Simulation summary

With harmonic transition-state theory on r2SCAN+rVV10//rev-vdW-DF2, we obtain for Al(CH3)2* → Al(CH3)* + CH3* on Al/Ir-terminated IrAl(110) (remark: the same calculation in rev-vdW-DF2 missed its lab check on barriers) a log10(kf/s⁻¹) at 200 °C of 11.7, a log10(kf/s⁻¹) at 300 °C of 11.9, a log10(kf/s⁻¹) at 400 °C of 12.1 and a log10 of the backward rate constant in site⁻¹ s⁻¹ at 300 °C and unit coverages of 7.6. Calculations on gaseous Al(CH3CH(CH3)O)Cl2 (10 Pa in 100 Pa of N2) with unimolecular rate theory on ωB97M-V//PBE0-D3(BJ) (remark: this method missed its lab check on main-group rates) yield a log10(k_tot/s⁻¹) for one-step unimolecular decomposition at 100 °C of -5.5, a log10(k_tot/s⁻¹) for one-step unimolecular decomposition at 200 °C of -0.5, a log10(k_tot/s⁻¹) for one-step unimolecular decomposition at 300 °C of 2.0, a log10(k_tot/s⁻¹) for one-step unimolecular decomposition at 400 °C of 3.6 and a T at which k_uni,tot = 0.01 s⁻¹ (one-step decomposition) of 165 °C. Calculations on random vacancies on the Al sublattice of lithium aluminide (space group Fd-3m, #227) (6.2 per 100 lattice sites, or 12% of the Al sites) with r2SCAN on PBEsol geometries (remark: many defects may have changed form on relaxing) yield a g(EF), electronic density of states per atom at the Fermi level of 0.19 states/(eV atom). Calculations on *CH3CH(CH3)NCHCNC(CH3)CH3 + *O → *CH3CH(CH3)NCHCNC(CH2)CH3 + *OH on Ni(111) with r2SCAN+rVV10//rev-vdW-DF2 (remark: not checked against measurements; its magnetic state may differ from rev-vdW-DF2's) yield a reaction energy relative to isolated adsorbed species, without coadsorbate interactions of 0.03 eV. With transition-state theory on ωB97M-V//r2SCAN+rVV10, we obtain for the reaction [C4H12NSi]* + Mo(CO)6 → [C4H12NSi]Mo(CO)5* + CO at a full inhibitor layer of bis(dimethylamino)dimethylsilane (bound by SiMe2(NMe2)2 + H* → SiC4H12N* + C2H7N; 2.1 per nm²) on amorphous SiO2 with 4.1 OH/nm² (1.45 nm² cell, gas at 10 Pa) (remark: not checked against measurements; one patch of a glass that a learned potential made; the slab has a lower form; with estimated vibrations) a log10 of the site-normalized net reaction rate in s⁻¹ at 150 °C, with competing channels neglected of -13.7, a log10 of the site-normalized net reaction rate in s⁻¹ at 250 °C, with competing channels neglected of -11.1 and a log10 of the site-normalized net reaction rate in s⁻¹ at 350 °C, with competing channels neglected of -9.3. Calculations on the reaction Ge2H6(g) → Ge2H5* + H* (dissociative adsorption) at the two atoms of one dimer (bare Ge and bare Ge) on otherwise H-terminated Ge(001)-(2×1) (2.56 nm² cell) with transition-state theory on HSE06-D3(BJ)//r2SCAN+rVV10 with a ωB97M-V cluster correction (remark: r2SCAN+rVV10 missed its lab check on barriers) yield a log10 of the reaction rate per free site in s⁻¹ from the gas at 1 Torr and 300 °C of 0.0, a log10 of the reaction rate per free site in s⁻¹ from the gas at 1 Torr and 400 °C of 0.2, a log10 of the reaction rate per free site in s⁻¹ from the gas at 1 Torr and 500 °C of 0.4, a log10 of the rate constant in s⁻¹ from the adsorbed state at 300 °C of 5.7, a log10 of the rate constant in s⁻¹ from the adsorbed state at 400 °C of 6.6 and a log10 of the rate constant in s⁻¹ from the adsorbed state at 500 °C of 7.4. Calculations on the gas-phase reaction BiMe2(NHtBu) → BiMe2 + NHtBu with a collision-limit estimate on PBE0-D3(BJ) (remark: not checked against measurements) yield an upper bound on log10(k∞/s⁻¹) at 200 °C of -2.8, an upper bound on log10(k∞/s⁻¹) at 300 °C of 1.1 and an upper bound on log10(k∞/s⁻¹) at 400 °C of 3.9. With GGA-PBEsol, we obtain for zinc- and hafnium-codoped wurtzite GaN, with 25% and 25% of cation sites occupied, respectively (stress-free, one quasi-random Ga24Zn12Hf12N48 cell) (remark: not checked against measurements) a longitudinal bulk acoustic wave velocity along the c axis, open circuit of 5.63 km s⁻¹. Calculations on the formation of RuH(dmbd)(NH2)(CO)2 by gas-phase oxidative addition of NH3 to Ru(dmbd)(CO)2 (dmbd: 2,3-dimethylbutadiene) with ωB97X-V (remark: a species has a lower, rearranged form) yield a q(Ru) (Hirshfeld, product) of 0.28 e. Calculations on a surface Ga atom (bonded to 3 As; 0.8 Å below the surface's top heavy atom; one of 3 alike) of bare In0.5Ga0.5As(110) surface with r2SCAN ΔSCF on r2SCAN+rVV10 geometries (remark: its lab check passed, but had no case like this; the alloy is an ordered stand-in; its calibration, in a metal, may not carry over) yield an EB(Ga 2p3/2) (E_vac = 0, calibrated to one experimental line) of 1121.99 eV. Calculations on the gas-phase protolysis MoCl4 + N2H4 → Mo(NH2NH)Cl3 + HCl with PW6B95-D3(BJ)//ωB97X-D3(BJ) (remark: the same calculation in ωB97M-V missed its lab check on transition metals' reaction enthalpies) yield a 298 K reaction enthalpy of -7.7 kJ mol⁻¹. Calculations on one impact of a neutral 6.8 eV Xe atom on clean (111)-oriented platinum surface (incident at 30° from the normal, on a line that passes 0.53 Å from Pt at the top and 0.58 Å from Pt 2.3 Å below the top, slab at 0 K, depths below the host's highest atom, negative above it) with r2SCAN molecular dynamics (remark: one trajectory, not a mean) yield an increase in potential energy at t = 130.2 fs of 2.44 eV, an increase in potential energy at t = 172.2 fs of 2.47 eV, an increase in potential energy at t = 208.2 fs of 3.06 eV, an increase in potential energy at t = 244.2 fs of 3.12 eV, an increase in potential energy at t = 280.2 fs of 2.69 eV and an increase in potential energy at t = 322.2 fs of 2.12 eV. With scalar-relativistic r2SCAN, we obtain for the Ne + Pt system (two neutral atoms in free space) (lowest electronic state found, positive if the Pt end is positive) a μ(R = 1.2 Å) of -3.17 D, a μ(R = 1.3 Å) of -2.55 D, a μ(R = 1.4 Å) of -2.07 D, a μ(R = 1.5 Å) of -1.69 D, a μ(R = 1.6 Å) of -1.39 D and a μ(R = 1.8 Å) of -0.95 D. With r2SCAN+rVV10, we obtain for wurtzite GaN with La on 16.7% of the cation sites ((0001) film at -2% biaxial strain, one quasi-random Ga40La8N48 cell, lowest unconstrained path found for polarization reversal in 48 formula units) (remark: not checked against measurements) an energy barrier for polarization reversal of 71.7 meV per formula unit. Calculations on the reaction Al* + 3 F* + 3 CH4(g) → Al vacancy + Al(CH3)3(g) + 3 HF(g) at a top Al atom (originally bonded to 3 O and 3 F) on fluorinated (0001)-oriented alpha-phase Al2O3, fluorine areal density 15.3×10¹⁴ cm⁻² (1.37 nm² cell) with r2SCAN+rVV10 (remark: this method missed its lab check on which materials etch) yield an overall reaction energy per atom removed of 10.83 eV. Calculations on Ce-doped polar orthorhombic HfO2 (Pca2₁) with Ce on 9.38% of cation sites (stress-free, one quasi-random Hf29Ce3O64 cell, single domain, axis 1 the long one and 3 along the polarization as counted from fluorite) with r2SCAN+rVV10 (remark: not checked against measurements) yield an elastic stiffness constant C44 of 93 GPa, an elastic stiffness constant C55 of 90 GPa and an elastic stiffness constant C66 of 129 GPa.